Crystal & Space group & System & Theory & Remark & Result \\
\hline
amorphous HfO₂ with 6.7 OH/nm² & - & reaction O-H* + HfCp2Me2 → O-Hf(C5H5)2Me* + CH4 (HfCp2Me2 = bis(cyclopentadienyl)dimethylhafnium) at a full inhibitor layer of butanethiol (bound by BuSH + OH* → C4H9S* + H2O; 3.3 per nm²), less one molecule per cell,, 1.19 nm² cell, gas at 10 Pa & transition-state theory on r²SCAN+rVV10 & not checked against measurements; from a constrained structure, not a true saddle; one patch of a glass that a learned potential made; the top may be a constrained point on the way into the layer; with estimated vibrations & log10 of net reaction events per site per second at 150 °C, disregarding competing reactions 1.1; log10 of net reaction events per site per second at 250 °C, disregarding competing reactions 0.4; log10 of net reaction events per site per second at 350 °C, disregarding competing reactions -0.1 \\
trimethyl(pyrrolidino)silane adsorbed on TiN(111), with a full layer of NH in the places of the next N & - & coverage 1.08 per nm², intact & vdW-DF2 & not checked against measurements; an idealized termination & adsorption energy E_ads (negative = exothermic) -0.69 eV \\
underdense amorphous InGaZnO₄ of density 5.53 g/cm³ & - & Zn atom (neighbours O at 1.91, 1.93, 2.07 and 2.08 Å; nearest metal Ga at 2.81 Å; 3.98 Å from the defect) at interstitial H (charge 0; as H on metal; nearest metals Zn at 1.7 Å, In at 2.4 Å, Zn at 2.7 Å, Zn at 3.0 Å and Zn at 3.8 Å) & DFT-r2SCAN & a learned potential made the glass; the structure isn't a minimum in HSE06; the isotropic part lacks core polarization; this form is never the stable one in HSE06 & Fermi contact term a_iso for ⁶⁷Zn 9.4 MHz; smallest-magnitude principal value of the ⁶⁷Zn hyperfine tensor 7.4 MHz; principal ⁶⁷Zn HFCC (middle in magnitude) 9.0 MHz; ⁶⁷Zn hyperfine coupling Azz (largest-magnitude principal value) 11.9 MHz \\
wurtzite-type ZnO with lithium substituted on 4.17% and gallium on 4.17% of the cation sites & - & stress-free, one quasi-random Zn44Li2Ga2O48 cell, uniform polarization reversal through the layered hexagonal structure & r²SCAN+rVV10 & not checked against measurements & energy barrier to polarisation reversal, ΔEb 96.6 meV per formula unit; total energy change on polarization reversal with the dopant configuration frozen -0.5 meV per formula unit; half of the polarisation reversal 2P_s along the c-axis 85.5 μC/cm² \\
H₂O(ads) on Ru(10-15) with an initial acetylacetonate coverage of 1.8 per nm² & - & 1.69 nm² cell, acac: acetylacetonate & rev-vdW-DF2 & this method missed its lab check on clean surfaces; the clean surface's cell may differ in width & E_ads − E_ads(clean surface), positive if weaker -0.34 eV \\
gaseous Zn(NCO)2⁺ & - & doublet, cation of: bis(isocyanato)zinc & ωB97X-D3(BJ) & - & zero-point energy 0.679 eV; ω_min (harmonic) 29 cm⁻¹; largest harmonic wavenumber 2345 cm⁻¹ \\
amorphous Ga2O3 & - & H atom (of a hydroxyl; nearest O at 0.985 and 1.79 Å; its O has Ga at 1.85 Å (which has 4 O), Ga at 2.16 Å (5 O)) at an O vacancy holding two H (charge +2; as one H on metal and a hydroxyl; the missing O was bonded to 3 Ga; nearest metals Ga at 1.8 Å, Ga at 1.8 Å, Ga at 2.6 Å, Ga at 3.1 Å and Ga at 3.5 Å) & HSE06 on r²SCAN geometries & such values missed their lab check, which had only other elements; a learned potential made the glass & C_Q(²H) 0.230 MHz; quadrupolar asymmetry parameter ηQ 0.11 \\
transformation of H₂O plus Si(GeH₃)₃(SiH₂OH) into SiH₂(OH)₂ plus SiH(GeH₃)₃ under aqueous conditions & - & undissociated molecules at 1 mol/L in pure water, no explicit solvent & PBE0-D3(BJ)/SMD//B3LYP-D4 & checked against only a few measurements & Gibbs free energy of reaction at 25 °C -81.1 kJ mol⁻¹ \\
interstitial Al impurity in hydrogenated silicon carbonitride dielectric (amorphous SiCN:H, [H] = 39 at.%) & - & charge +2, Fermi level at mid-gap, mean over cells' lowest sites & HSE06 on r²SCAN geometries & not checked against measurements; the glass is a bond-switching model; charge or spin leaves the guest in some cells; an electronic state is unsure; the glass settled further in some cells & solution energy relative to an isolated Al atom -0.65 eV \\
zincblende InP & - & O_P & DD-RSH-CAM & this method missed its lab check & maximum stable charge state, q_max 1 e; lowest stable charge state -1 e \\
a-InGaZnO (In:Ga:Zn = 2:1:1) & - & Zn atom (bonded to 4 O; to 5 O without the defect; 3.06 Å from the defect) at interstitial H (charge +1; as a hydroxyl; nearest metals Zn at 2.3 Å, Ga at 2.4 Å, Zn at 2.9 Å, Zn at 3.0 Å and In at 3.0 Å) & LAK on r²SCAN geometries & such values missed their lab check; a learned potential made the glass; the structure isn't a minimum in HSE06 & ⁶⁷Zn NQCC (C_Q) -15.0 MHz \\
amorphous Al₂O₃ with 7.2 OH/nm² & - & reaction O-H* + MoCl5 → O-MoCl4* + HCl at a full inhibitor layer of methanesulfonic acid (bound by MeSO3H + OH* → CH3SO3* + H2O; 3.6 per nm²), 1.11 nm² cell & optB88-vdW//r²SCAN+rVV10 & not checked against measurements; a surface atom is drawn up, over an unknown barrier; an unconfirmed saddle; one patch of a glass that a learned potential made; other bonds change too; the slab has a lower form & energy of the transition state with respect to the separated reactants 0.63 eV; activation energy Ea referenced to the adsorbed state 1.78 eV; ETS(inhibited) − ETS(uninhibited), each at its best site 1.86 eV \\
Fd-3m diamond doped to a level of 1.4×10²¹/cm³ by replacing 0.781% of its C with N & - & periodic array of neutral dopants, at the undoped r2SCAN lattice, site symmetry 3m, no spin-orbit coupling & DFT-r2SCAN & not checked against measurements & computed mean energy of the majority-spin N p level in the gap (above the valence band edge) 2.28 eV; computed bottom of the majority-spin N p level in the gap (above the valence band edge) 2.02 eV; computed top of the majority-spin N p level in the gap (above the valence band edge) 2.44 eV; degree of filling of the majority-spin nitrogen p level in the forbidden gap 100 %; share on N of the majority-spin N p level in the gap 27 % \\
V_O in TiN(001)/a-Ta₂O₅/TiN(001) with 5.2×10¹⁴ cm⁻² extra O & - & 6.2 Å from the electrode's outer plane at interface 1, in the amorphous Ta2O5, at a site bonded to 3 Ta, 8.6×10¹³ per cm² & DFT-HSE06 & one site in one model; includes a wider rearrangement of the stack; a lone defect's would differ; not checked against measurements & defect formation energy at the electrode Fermi level, referenced to O₂ molecules 2.79 eV; gettering energy of this site's O into the electrode on an inner N site, the N moving towards the interface or into it (negative if exothermic) 3.02 eV; oxygen scavenging energy of this site, with the O filling an existing N vacancy of the electrode (negative = favorable) -1.48 eV; energy to move O from this site to the nearer interface (negative if favorable) 1.71 eV \\
RuAl & Pm-3m & under a constant hydrostatic pressure of 8 GPa, in tension along [100], other stresses relaxed, stress and strain counted from the hydrostatic state & DFT-r2SCAN & - & shortest interatomic distance d(Ru–Ru) at the highest stress for pairs that were neighbours before straining 2.82 Å; length of the longest original Ru–Ru bond at the stress maximum 3.43 Å; shortest interatomic distance d(Al–Al) at the highest stress for pairs that were neighbours before straining 2.82 Å; length of the longest original Al–Al bond at the stress maximum 3.43 Å; shortest Ru–Al bond length at peak stress among bonds present in the unstrained crystal 2.63 Å; d_max(Ru–Al) at peak stress over pairs that are neighbors at zero strain 2.63 Å \\
the gas-phase dissociation Zr(OMe)4(CO)⁺ → Zr(OMe)4 + CO⁺ & - & - & ωB97M-V//ωB97X-D3(BJ) & not checked against measurements & fragmentation energy at 0 K 5.70 eV \\